Simulation summary

| formula | symmetry | system | theory | result |
|---|---|---|---|---|
| Cd$_{2}$C | Fm$\bar{3}$m | - | HISS | density of states N(E) averaged over approximately E$_{F}$ ± 0.4 eV 0.042 states/eV per atom; highest zone-center phonon frequency of the computed cell 425.9 cm^-1 |
| Zr$_{2}$N$_{2}$Te | P6$_{3}$/mmc | at p = 10 GPa | HSE06 | average volume per atom 15.5 A^3/atom |